First-principles data

LAK run on IrPdB in Fdd2, orthorhombic, structure optimized with r2SCAN, axes chosen so that b > a > c finished: (ρ₀λ)_a, constant mean free path = 14.5 ×10⁻¹⁶ Ω m², ρ₀λ product along b (constant mean free path approximation) = 26.0 ×10⁻¹⁶ Ω m², (ρ₀λ)_c, constant mean free path = 14.6 ×10⁻¹⁶ Ω m², product of bulk resistivity and electron mean free path ρ0λ (constant λ, conductivity averaged over directions) = 17.1 ×10⁻¹⁶ Ω m²
PBEsol run on Hf2Ni3Si4 in Cmce, orthorhombic, relaxed using the r2SCAN functional, a the shortest axis and b the longest finished: (ρ₀λ)_a, constant mean free path = 14.5 ×10⁻¹⁶ Ω m², ρ₀λ product along b (constant mean free path approximation) = 35.8 ×10⁻¹⁶ Ω m², (ρ₀λ)_c, constant mean free path = 19.5 ×10⁻¹⁶ Ω m², product of bulk resistivity and electron mean free path ρ0λ (constant λ, conductivity averaged over directions) = 20.3 ×10⁻¹⁶ Ω m²
r2SCAN run on SrAu3Al2 in Pnma, orthorhombic, structure optimized with r2SCAN, axes chosen so that a > c > b finished: (ρ₀λ)_a, constant mean free path = 25.6 ×10⁻¹⁶ Ω m², ρ₀λ product along b (constant mean free path approximation) = 19.7 ×10⁻¹⁶ Ω m², (ρ₀λ)_c, constant mean free path = 22.2 ×10⁻¹⁶ Ω m², product of bulk resistivity and electron mean free path ρ0λ (constant λ, conductivity averaged over directions) = 22.3 ×10⁻¹⁶ Ω m²
PBEsol run on LaPt2B2C in I4/mmm, r2SCAN structure finished: (ρ₀λ)_a, constant mean free path = 13.9 ×10⁻¹⁶ Ω m², (ρ₀λ)_c, constant mean free path = 10.8 ×10⁻¹⁶ Ω m², product of bulk resistivity and electron mean free path ρ0λ (constant λ, conductivity averaged over directions) = 12.7 ×10⁻¹⁶ Ω m²
PBEsol run on MoP2 in Cmc21, orthorhombic, relaxed using the r2SCAN functional, a the shortest axis and b the longest finished: (ρ₀λ)_a, constant mean free path = 40.9 ×10⁻¹⁶ Ω m², ρ₀λ product along b (constant mean free path approximation) = 85.9 ×10⁻¹⁶ Ω m², (ρ₀λ)_c, constant mean free path = 33.6 ×10⁻¹⁶ Ω m², product of bulk resistivity and electron mean free path ρ0λ (constant λ, conductivity averaged over directions) = 45.6 ×10⁻¹⁶ Ω m²
r2SCAN + SOC run on michenerite (BiPdTe), geometry optimized at the r²SCAN level (remark: without dispersion, so weakly bound layers or chains may lie too far apart) finished: ρ₀λ product (constant mean free path approximation) = 22.6 ×10⁻¹⁶ Ω m²
r2SCAN run on LuCu5 in F-43m, cubic, geometry optimized at the r²SCAN level finished: ρ₀λ product (constant mean free path approximation) = 13.3 ×10⁻¹⁶ Ω m²
r2SCAN + SOC run on CaPb3 in Pm-3m, cubic, geometry optimized at the r²SCAN level (remark: the lattice has imaginary phonons at 295 K in one or more functionals) finished: ρ₀λ product (constant mean free path approximation) = 29.3 ×10⁻¹⁶ Ω m²
r2SCAN + SOC run on Ba2N in R-3m, r2SCAN structure (remark: without dispersion, so weakly bound layers or chains may lie too far apart) finished: (ρ₀λ)_a, constant mean free path = 27.7 ×10⁻¹⁶ Ω m², (ρ₀λ)_c, constant mean free path = 239 ×10⁻¹⁶ Ω m², product of bulk resistivity and electron mean free path ρ0λ (constant λ, conductivity averaged over directions) = 39.3 ×10⁻¹⁶ Ω m²
r2SCAN run on eta-MgZn2 in P63/mmc, hexagonal, geometry optimized at the r²SCAN level finished: (ρ₀λ)_a, constant mean free path = 15.9 ×10⁻¹⁶ Ω m², (ρ₀λ)_c, constant mean free path = 16.5 ×10⁻¹⁶ Ω m², product of bulk resistivity and electron mean free path ρ0λ (constant λ, conductivity averaged over directions) = 16.1 ×10⁻¹⁶ Ω m²
r2SCAN run on Heusler LiAg2In, geometry optimized at the r²SCAN level finished: ρ₀λ product (constant mean free path approximation) = 9.52 ×10⁻¹⁶ Ω m²
r2SCAN run on Nb2CS MAX phase, geometry optimized at the r²SCAN level finished: (ρ₀λ)_a, constant mean free path = 9.09 ×10⁻¹⁶ Ω m², (ρ₀λ)_c, constant mean free path = 28.8 ×10⁻¹⁶ Ω m², product of bulk resistivity and electron mean free path ρ0λ (constant λ, conductivity averaged over directions) = 11.8 ×10⁻¹⁶ Ω m²
LAK run on L11 AgSbTe2, geometry optimized at the r²SCAN level (remark: without dispersion, so weakly bound layers or chains may lie too far apart; the lattice has imaginary phonons at 295 K in one or more functionals) finished: (ρ₀λ)_a, constant mean free path = 45.5 ×10⁻¹⁶ Ω m², (ρ₀λ)_c, constant mean free path = 47.6 ×10⁻¹⁶ Ω m², product of bulk resistivity and electron mean free path ρ0λ (constant λ, conductivity averaged over directions) = 46.2 ×10⁻¹⁶ Ω m²
LAK run on YNi4B in P6/mmm, hexagonal (remark: not checked against measurements) finished: (ρ₀λ)_a, constant mean free path = 24.3 ×10⁻¹⁶ Ω m², (ρ₀λ)_c, constant mean free path = 9.31 ×10⁻¹⁶ Ω m², directionally averaged resistivity–mean free path product, constant-λ approximation = 15.8 ×10⁻¹⁶ Ω m²
r2SCAN + SOC run on LuRu2Si2 in I4/mmm, r2SCAN structure finished: (ρ₀λ)_a, constant mean free path = 15.5 ×10⁻¹⁶ Ω m², (ρ₀λ)_c, constant mean free path = 10.1 ×10⁻¹⁶ Ω m², product of bulk resistivity and electron mean free path ρ0λ (constant λ, conductivity averaged over directions) = 13.2 ×10⁻¹⁶ Ω m²
LAK run on SrHg in Pm-3m, r2SCAN structure finished: ρ₀λ product (constant mean free path approximation) = 13.7 ×10⁻¹⁶ Ω m²